AM05 run on CuPt-ordered Ga₀.₅Al₀.₅As finished: bulk modulus = 70 GPa